Simulation summary

Task: estimate the r2SCAN+rVV10 result for a free-standing (101) slab of tetragonal (P42/nmc) Hf0.5Zr0.5O2 with 6 cation layers (indexed on a 3.6 × 3.6 × 5.2 Å cell, Hf and Zr in alternate planes, bare, doped with 1 N for O and 1 F for O per 45 Å² cell, dopants in the second cation layer) (remark: not checked against measurements; the doped film is only metastable).
Answer: nearest F–N separation 2.74 angstrom and mean Δ(bond vector) far from dopants 0.07 angstrom